Computed values

According to DFT (PBE), a nanosheet of MoS2 (uniaxial strain ε_xx = +1%, x ∥ shortest lattice vector) has a lowest zone-center optical phonon frequency (negative if imaginary) of 274.5 1/cm.

At the SevenNet-0 (machine-learned potential) level, NaInO2 (space group R-3m, no. 166) (lattice fixed to that of AgInO2) shows a lowest zone-center optical phonon frequency (negative if imaginary) of -120.3 1/cm.